Simulation summary

## rhombohedral C$_{2}$GeMo (R3m)
PET-MAD-S 1.6 (machine-learned potential) results
V/N: 12.5 Å³ per atom